DFT results

| Formula | Method | Remark | Result |
|---|---|---|---|
| SiCl_ads + H_ads → HCl_ads + Si_ads on nickel-terminated δ-Ni₂Si(100) (lattice constants b < a < c) | rev-vdW-DF2 | - | TS Si···Cl distance (bond cleavage) 2.65 angstrom; Cl-H bond length in the transition state (forming bond) 1.52 angstrom; ν_imag of the transition state (magnitude, slab frozen) 447 cm-1; Bader charge on the adsorbate in the transition state (net) 0.30 e; ZPE(TS) − ZPE(reactant state) -0.09 eV |
| dissociation of adsorbed SiHCl₃ into SiHCl₂* and Cl* on Si-terminated TaSi₂(10-12) | rev-vdW-DF2 | a lower path, on which other bonds change too, may exist | TS Si···Cl distance (bond cleavage) 2.25 angstrom; ν_imag of the transition state (magnitude, slab frozen) 39 cm-1; Bader charge on the adsorbate in the transition state (net) -0.31 e; ZPE(TS) − ZPE(reactant state) -0.04 eV |
| decomposition SiClCH₂CHCH₂* → SiCH₂CHCH₂* + Cl* over MnP-structured RhSi (011), Si termination, axes b < a < c | rev-vdW-DF2 | - | TS Si···Cl distance (bond cleavage) 3.37 angstrom; ν_imag of the transition state (magnitude, slab frozen) 96 cm-1; Bader charge on the adsorbate in the transition state (net) -0.35 e; ZPE(TS) − ZPE(reactant state) -0.02 eV |
| SiCl₃N(C(CH₃)(NCH₃))(CH₃)* → SiCl₂N(C(CH₃)(NCH₃))(CH₃)* + Cl* on the Co/Si-terminated CoSi(100) surface | rev-vdW-DF2 | DFT didn't follow the whole path | TS Si···Cl distance (bond cleavage) 2.14 angstrom; ν_imag of the transition state (magnitude, slab frozen) 110 cm-1; Bader charge on the adsorbate in the transition state (net) -0.16 e; ZPE(TS) − ZPE(reactant state) -0.02 eV |
| *SiClCH₃ → *SiCH₃ + *Cl on C54-TiSi₂(111) (Si-terminated) | rev-vdW-DF2 | - | TS Si···Cl distance (bond cleavage) 2.95 angstrom; ν_imag of the transition state (magnitude, slab frozen) 76 cm-1; Bader charge on the adsorbate in the transition state (net) -0.58 e; ZPE(TS) − ZPE(reactant state) -0.03 eV |
| dissociation of adsorbed SiClF₃ into SiF₃* and Cl* on Si-terminated NbSi₂(10-12) | rev-vdW-DF2 | - | TS Si···Cl distance (bond cleavage) 2.17 angstrom; ν_imag of the transition state (magnitude, slab frozen) 71 cm-1; Bader charge on the adsorbate in the transition state (net) -0.28 e; ZPE(TS) − ZPE(reactant state) -0.03 eV |
| SiClOH* → SiOH* + Cl* on the Si-terminated (10-11) surface of hexagonal MoSi₂ | rev-vdW-DF2 | - | TS Si···Cl distance (bond cleavage) 2.29 angstrom; ν_imag of the transition state (magnitude, slab frozen) 102 cm-1; Bader charge on the adsorbate in the transition state (net) -0.31 e; ZPE(TS) − ZPE(reactant state) -0.04 eV |
| surface step SiH₂Cl(ads) → SiH₂(ads) + Cl(ads) on CsCl-structured RuSi(110) with mixed Ru/Si termination | rev-vdW-DF2 | - | TS Si···Cl distance (bond cleavage) 3.56 angstrom; ν_imag of the transition state (magnitude, slab frozen) 52 cm-1; Bader charge on the adsorbate in the transition state (net) -0.11 e; ZPE(TS) − ZPE(reactant state) -0.05 eV |
| the reaction SiCl2N(CH3)2* → SiClN(CH3)2* + Cl* on Ni/Si-terminated NiSi(111) | rev-vdW-DF2 | - | TS Si···Cl distance (bond cleavage) 2.69 angstrom; ν_imag of the transition state (magnitude, slab frozen) 46 cm-1; Bader charge on the adsorbate in the transition state (net) -0.70 e; ZPE(TS) − ZPE(reactant state) -0.01 eV |
| reaction SiH₃Cl(a) → SiH₃(a) + Cl(a) on PtSi(011), Si termination, b < a < c axis convention | rev-vdW-DF2 | - | TS Si···Cl distance (bond cleavage) 2.40 angstrom; ν_imag of the transition state (magnitude, slab frozen) 199 cm-1; Bader charge on the adsorbate in the transition state (net) -0.14 e; ZPE(TS) − ZPE(reactant state) -0.05 eV |
| reaction SiCl₃CH₃(a) → SiCl₂CH₃(a) + Cl(a) on IrSi(011), Si termination, b < a < c axis convention | rev-vdW-DF2 | further bonds break past the saddle | TS Si···Cl distance (bond cleavage) 2.23 angstrom; ν_imag of the transition state (magnitude, slab frozen) 92 cm-1; Bader charge on the adsorbate in the transition state (net) -0.30 e; ZPE(TS) − ZPE(reactant state) -0.02 eV |
| dissociation of adsorbed SiCl₂F into SiClF* and Cl* on Si-terminated Mo₃Si(110) | rev-vdW-DF2 | - | TS Si···Cl distance (bond cleavage) 3.13 angstrom; ν_imag of the transition state (magnitude, slab frozen) 62 cm-1; Bader charge on the adsorbate in the transition state (net) -0.68 e; ZPE(TS) − ZPE(reactant state) -0.02 eV |
| dissociation of adsorbed SiCl₃F into SiCl₂F* and Cl* on Si-terminated Mo₅Si₃(110) | rev-vdW-DF2 | - | TS Si···Cl distance (bond cleavage) 2.21 angstrom; ν_imag of the transition state (magnitude, slab frozen) 78 cm-1; Bader charge on the adsorbate in the transition state (net) -0.28 e; ZPE(TS) − ZPE(reactant state) -0.03 eV |
| the reaction SiH2Cl* → SiH2* + Cl* on Si-terminated HfSi(210) (axes b < c < a) | rev-vdW-DF2 | - | TS Si···Cl distance (bond cleavage) 2.64 angstrom; ν_imag of the transition state (magnitude, slab frozen) 108 cm-1; Bader charge on the adsorbate in the transition state (net) -0.82 e; ZPE(TS) − ZPE(reactant state) -0.02 eV |
| Cl-transfer step from adsorbed SiH₂Cl₂ to the Mo(110) surface, SiH₂Cl₂* → SiH₂Cl* + Cl* | rev-vdW-DF2 | it probably has a faster way to split | TS Si···Cl distance (bond cleavage) 2.49 angstrom; ν_imag of the transition state (magnitude, slab frozen) 100 cm-1; Bader charge on the adsorbate in the transition state (net) -0.91 e; ZPE(TS) − ZPE(reactant state) -0.02 eV |
| chlorine transfer from adsorbed SiCl₃ to the Si-terminated TiSi(210) surface (b < c < a setting) to form adsorbed SiCl₂ | rev-vdW-DF2 | - | TS Si···Cl distance (bond cleavage) 2.85 angstrom; ν_imag of the transition state (magnitude, slab frozen) 103 cm-1; Bader charge on the adsorbate in the transition state (net) -0.89 e; ZPE(TS) − ZPE(reactant state) -0.01 eV |